First-principles data

r2SCAN on r2SCAN+rVV10 geometries run on bare Pt(111) slab, surface Pt atom (bonded to 9 Pt, and to Mo of the adsorbate; 0.1 Å below the adsorbate-free surface's top heavy atom) beside the adsorbed product of the step Mo(CO)6 → Mo(CO)5* + CO*, coverage 0.94 per nm² (remark: the program warned about the relaxation's electronic state; the product may have lower forms) finished: initial-state Bader charge of Pt (no core hole) = -0.20 e, Q_Bader of Pt (final state, incl. core-hole charge) = -0.13 e
r2SCAN+rVV10 run on single Pt atom on freestanding pristine monolayer 1H-WSe₂, where it lands finished: net atomic charge of Pt from Bader analysis = -0.17 e, local magnetic moment on the Pt atom from Hirshfeld partitioning = 0.00 Bohr magnetons, net spin moment = 0 Bohr magnetons, nearest-neighbor Pt–Se distance = 2.39 Å, nearest-neighbor Pt–W distance = 2.75 Å